First-principles data

Within DFT (PBEsol), In2PbFeCl6 (R-3) (remark: doubtful) is found to have a N(E) within ~0.2 eV of EF of 0.763 states/eV per atom.
Within MEAM (force field), CoNi4 (I4/m) is found to have a min. optical phonon freq. at Γ (imag. as negative) of 212.0 cm^-1.
C5H9Br4Hg2NO2 (P1) was studied in GAM, where its average electron effective mass equals 0.75 m0.
Ga4BP4Sb (R3m) was studied in r2SCAN meta-GGA, where its formation energy per atom equals -0.18 eV atom⁻¹.
Within vdW-DF2, LaCuAg3Si2 (Amm2) (biaxial ε∥ = -3%, (001) plane) is found to have a calculated VBM–CBM gap of 0.00 eV.
Within GFN1-xTB (tight binding), Be3HgTe4 (P-43m) is found to have a polycrystalline shear modulus in the Voigt-Reuss-Hill approximation of 43.90 GPa, a Hill-averaged Young's modulus of 110.6 GPa, a C11 of 117.6 GPa, a C12 of 56.18 GPa, a C44 of 55.77 GPa and a Poisson's ratio (Hill) of 0.260.
Within WC, Ge3Si (P21/m) is found to have a calculated VBM–CBM gap of 0.00 eV.
Within r2SCAN meta-GGA, SrMn2N3 (Cmcm) is found to have a volume of 13.8 Å³/atom.
HgTaNi2 (P4/mmm) was studied in DFT (PBEsol), where its B0 equals 165 GPa.
SnGeSeTe (Pm) (biaxial ε∥ = +3%, (001) plane) was studied in HSE06 hybrid DFT, where its calculated VBM–CBM gap equals 1.15 eV.
Within evGW0@r²SCAN, a freestanding sheet of ScGeBiTe4 is found to have a calculated VBM–CBM gap of 1.54 eV.
Within HSE06 hybrid DFT, NbLi7 (Fm-3m) (remark: doubtful: the cell is unstable against strain in DFT) is found to have a C11 of -1.51 GPa, a C12 of 37.92 GPa and a C44 of 12.20 GPa.
V3W5 (Im-3m) (+2.4% axial strain along [111] at fixed cross-section) was studied in r2SCAN meta-GGA, where its calculated VBM–CBM gap equals 0.00 eV.
KScSiSe2S2 (P2_1) (in the KYSiSe2S2 lattice) was studied in r2SCAN meta-GGA, where its reciprocal of the direction-averaged inverse hole effective mass equals 1.541 m0.
Within HSE06 hybrid DFT, Hf3Te2Se (R32) is found to have a volume of 21.7 Å³/atom.
Cr7Se8 (C2/m) was studied in r2SCAN meta-GGA, where its N(E) within ~0.4 eV of EF equals 0.408 states/eV per atom, its spin polarisation of the electronic states near the Fermi level equals 52.73 % and its largest on-site spin moment equals 3.622 μ_B.
Within SevenNet-0 (machine-learned potential), Mg3Pt2Al4 (C2/m) (remark: without LO-TO splitting) is found to have a highest-frequency Γ mode without LO–TO splitting of 303 cm^-1.
Within HSE06+D3, thiourea (CH4N2S) (Pnma) (+2.4% axial strain along [001] at fixed cross-section) (remark: doubtful) is found to have a reciprocal of the direction-averaged inverse hole effective mass of 1.532 m0.
MnCo2Pt8 (C2/m) (-1% biaxial strain in the (100) plane) was studied in PET-OMat-S (machine-learned potential), where its volume equals 14.6 Å³/atom.
SrTiH4 (R-3m) was studied in HISS, where its volume equals 10.5 Å³/atom.
Ta3V3N10 (Amm2) (biaxial ε∥ = -0.5%, (001) plane) was studied in PET-OMAD-S (machine-learned potential), where its volume equals 11.5 Å³/atom.
Within r2SCAN meta-GGA, Nb3Sb (Pm-3n) (-2% uniaxial strain along [001]) is found to have a ρ of 9.144 g/cm³, a mean nearest-neighbour (NN) spacing of 2.694 Å, a distance from antimony to the closest atom in its first coordination shell of 2.909 Å, a maximum first-shell bond length around antimony of 2.962 Å and a mean transverse strain ε_trans of 0.477 %. Experimentally, unstrained Nb3Sb (β-W, Pm-3n) has a density of 9.126 g/cm³.
Within r²SCAN+rVV10, Pt3TiTeSe7 (P3m1) (under 1 GPa pressure) is found to have a volume of 21.7 Å³/atom.
MgSc2Ir (P4/mmm) (+1% biaxial strain in the (110) plane) was studied in DFT-LDA, where its N(E) within ~0.2 eV of EF equals 0.623 states/eV per atom, its mean magnitude of the group velocity on the Fermi surface equals 3.950 10⁵ m/s, its ΔE vs. the undeformed cell equals 1.220 meV/atom and its mean in-plane stress σ∥ (positive = tensile) equals 1.104 GPa.